Calculated properties

At the DFT-PBEsol level, Sn2Sb3O10 (space group C2/m, no. 12) (remark: doubtful: the average over energy may be far from the value at the Fermi level itself, and can even change the other way) shows an electronic DOS in a window of about ±0.4 eV centered on the Fermi energy of 0.193 states/eV per atom.

According to mBEEF, Ti2FeRh5B2 (space group P4/mbm) has an electronic DOS in a window of about ±0.4 eV centered on the Fermi energy of 0.637 states/eV per atom, a spin polarization around the Fermi energy of -6.89 % and a maximum local spin moment of 3.305 μB.

According to DFT-r2SCAN, In substituting for Au (site 2 of 3) in La2Au4AgGa3 (space group C222) (1 in 12) has an electronic DOS in a window of about ±0.4 eV centered on the Fermi energy of 0.519 states/eV per atom.

At the SCAN+rVV10 level, Zr6C2O (space group Pnnm, no. 58) shows an electronic DOS in a window of about ±0.4 eV centered on the Fermi energy of 0.705 states/eV per atom.